Calculated properties

1. Bi2Sb2S2Te3Se (Cm): LDA volume 28.4 Å³/atom
2. SnGe<sub>4</sub>Pb<sub>7</sub> (P3m1): PET-OMat-S (machine-learned potential) volume 29.1 Å³/atom
3. fluorite-type platinum dialuminide, -1.2% uniaxial deformation along [111]: HSE06 density of states within about 0.2 eV of the Fermi level 0.335 states/eV per atom, mean Fermi velocity 11.72 10⁵ m/s, energy relative to the unstrained cell 1.512 meV/atom, uniaxial stress, positive in tension -2.199 GPa
4. CaMgAu2Si (I-4m2): PBEsol+D3 density of states within about 0.2 eV of the Fermi level 0.498 states/eV per atom
5. CuGaSnTe<sub>4</sub> (I-4), cell parameters taken from CuAlSnTe<sub>4</sub>: PBEsol calculated band gap 0.00 eV
6. K<sub>2</sub>PtSb<sub>2</sub> (Cmcm): r2SCAN (remark: doubtful) hole mass (harmonic mean over directions) 1.339 m_e
7. Sc3N2 (R-3m): r2SCAN lattice constant a 3.208 Å, lattice constant c 23.98 Å, density 3.796 g/cm³, mean distance to the nearest neighbour 2.204 Å
8. InAg<sub>6</sub>Al (P-6m2): PBEsol density of states within about 0.2 eV of the Fermi level 0.296 states/eV per atom
9. NaSr<sub>2</sub>InBr<sub>6</sub> (R3): GAM mean electronic relative permittivity 3.222, long-wavelength refractive index (mean over directions) 1.795, birefringence (extraordinary less ordinary index) -0.026
10. AlB<sub>3</sub>SbAs<sub>3</sub> (Cm): optB86b-vdW (remark: doubtful: it includes the strain energy of another functional's geometry) formation energy 0.17 eV/atom
11. SrCoZn<sub>6</sub> (P4/mmm): LDA calculated band gap 0.00 eV
12. Sc<sub>3</sub>VO<sub>6</sub> (R3): HSE06 magnetic moment 0.20 μB/atom
13. BaSeBr (Immm), -3% uniaxial deformation along [010]: HSE06 calculated smallest direct gap 2.741 eV
14. NaTlS<sub>2</sub> (R3m): PBEsol formation energy -0.53 eV/atom
15. Sn<sub>2</sub>Ge<sub>2</sub>Te<sub>5</sub>Se<sub>3</sub> (P1): OFR2 (remark: doubtful: it includes the strain energy of another functional's geometry) formation energy -0.12 eV/atom
16. K<sub>4</sub>Cu<sub>4</sub>SeS<sub>3</sub> (Imm2), -1.2% equibiaxial strain in (010): N12 energy relative to the unstrained cell 3.496 meV/atom, mean in-plane stress, positive in tension -1.869 GPa
17. Ti<sub>3</sub>HfC<sub>2</sub>N<sub>2</sub> (Cmmm), cell parameters taken from Ti<sub>3</sub>NbC<sub>2</sub>N<sub>2</sub>: r2SCAN electron-phonon coupling constant λ 0.526, electrons' mean free path at 300 K 6.441 nm
18. Ge3Si7 (R3m), +0.75% biaxial strain in the (0001) plane: AM05 volume 21.2 Å³/atom
19. HfNi<sub>2</sub>Si<sub>2</sub> (I4/mmm): TM density of states within about 0.2 eV of the Fermi level 0.537 states/eV per atom
20. ZrNiAgAl (P-3m1): HSE06 elastic constant C33 227.2 GPa, elastic constant C44 59.96 GPa, Poisson's ratio (Hill average) 0.295, longitudinal speed of sound in a polycrystal 5.509 km/s, transverse speed of sound in a polycrystal 2.973 km/s, elastic Debye temperature 388.0 K
21. ilmenite nickel(II) titanate (R-3): B3LYP (remark: not the ground state) lowest optical phonon at the zone centre (negative if imaginary) 182.4 cm⁻¹
22. Ba<sub>2</sub>SrPbSe<sub>4</sub> (P2/m), +2.25% biaxial strain in (001), no Poisson relaxation: PBEsol (remark: without LO-TO splitting) highest zone-center phonon 134 cm-1
23. InGaS<sub>3</sub> (Cmc2<sub>1</sub>): r2SCAN+D3(BJ)+SOC formation energy -0.88 eV/atom
24. LiInSSe (I2<sub>1</sub>2<sub>1</sub>2<sub>1</sub>), -1.5% uniaxial deformation along [100]: optB86b-vdW calculated band gap 1.87 eV